Cd3ZnTe4 (P-43m) by r2SCAN → a-axis length 6.445 Å, density 5.662 g cm⁻³, mean distance to the closest neighbouring atom 2.732 Å
tetragonal ordered Cs0.5K0.5MgSb0.25As0.75 (I4mm) by HSE06 → a-axis length 6.606 Å, unit-cell parameter c 17.09 Å, density 3.506 g cm⁻³, mean distance to the closest neighbouring atom 3.024 Å